{"formula": "half-Heusler IrHfAs", "sg": "F-43m, No. 216", "xc": "PET-OMat-S (machine-learned potential)", "bulk modulus B_0 [GPa]": 173}
{"formula": "PtCaP", "sg": "P6_3/mmc, No. 194", "xc": "HSE06", "bulk modulus B_0 [GPa]": 100}
{"formula": "Sc3Pb", "sg": "P63/mmc", "xc": "PET-OMat-S (machine-learned potential)", "bulk modulus B_0 [GPa]": 57}
{"formula": "HfAg2BaSeS3", "sg": "P1, No. 1", "xc": "PBEsol", "bulk modulus B_0 [GPa]": 38}